Computed values

r²SCAN gives a single O vacancy near where noncrystalline Al2O3 meets the (11-20) face of ZnO (4.2 Å into the amorphous Al2O3 from interface 1, at a site bonded to 3 Al) (remark: one site in one model; one charge is only metastable; a lower structure may be missing; the same calculation in HSE06 missed its lab check) an energy of the +2/0 transition level relative to the valence-band edge of ZnO of 3.42 eV.